First-principles data

Calculations on V_{Se}^× (site 3 of 3) in HfSSe3Sn (space group P3m1, No. 156) (simulation box of 24 atoms) with GGA-PBE (remark: doubtful: the moment doesn't fit the electron count, so bands are partly filled on this k-mesh) yield a total spin moment ms of the cell of 1.448 μB and a largest on-site spin moment of 0.467 μB.

With r2SCAN+rVV10, we obtain for V_{P}^× in Al3As2P (space group Imm2, No. 44) (simulation box of 30 atoms) a total spin moment ms of the cell of 1 μB and a largest on-site spin moment of 0.105 μB.

With r2SCAN+rVV10, we obtain for V_{W}^× in W2MoCrN4 (tungsten molybdenum chromium nitride) (space group P-3m1, No. 164) (simulation box of 32 atoms) (remark: doubtful: the cells may be in different spin or electronic states, so their differences needn't come from the stated change) a total spin moment ms of the cell of 11.67 μB.

With WC, we obtain for N_{O} (next to 3 Cd and 1 Zn) in CdZnO2 (cadmium zinc oxide) (space group P3m1, No. 156) (25% N-doped, at a (0001) biaxial strain of -2.4% (ordered structure's axes)) (remark: doubtful: the moment doesn't fit the electron count, so bands are partly filled on this k-mesh) a total spin moment ms of the cell of 0.802 μB and a largest on-site spin moment of 0.269 μB.